DFT results

monoclinic HfO2 [P21/c], S on O's site next to Zr on Hf's site, charge -1, spin 1/2, on the O site with 3 Hf at a mean 2.08 Å, about C1 symmetry, nucleus: Hf with 7 O at 2.05 to 2.25 Å, 3.49 Å from the atom with the most spin by HSE06 hybrid DFT => ∫(ρ↑ − ρ↓) dV over the atom's Voronoi cell 0.011 electrons, d contribution to the site's PAW-sphere spin magnetisation 0.011 electrons